[hybrid DFT (HSE06)] cubic diamond (carbon), defect pair of substitutional Mg and H at an interstitial site, charge +1, spin 1, about C3v symmetry, nucleus: C with 4 C at 1.47 to 1.56 Å, 1.47 Å from the atom with the most spin, mean of 6 alike: smallest-magnitude principal value of the ¹³C hyperfine tensor = -4.83 MHz, intermediate-magnitude principal value of the ¹³C hyperfine tensor = -8.08 MHz, ¹³C hyperfine principal value Azz (largest in magnitude) = -9.27 MHz, core spin-polarisation contribution to the ¹³C Fermi contact term = -0.36 MHz
[hybrid DFT (HSE06)] 4H-SiC (P63mc), C on Si's site next to interstitial C, 4H polytype, charge +1, spin 1/2, on the quasi-cubic site of Si, about Cs symmetry, nucleus: C with 1 C at 1.47 Å and 3 Si at 1.90 to 2.02 Å, 2.34 Å from the atom with the most spin: smallest-magnitude principal value of the ¹³C hyperfine tensor = 47.1 MHz, intermediate-magnitude principal value of the ¹³C hyperfine tensor = 47.8 MHz, ¹³C hyperfine principal value Azz (largest in magnitude) = 59.5 MHz, core spin-polarisation contribution to the ¹³C Fermi contact term = -3.01 MHz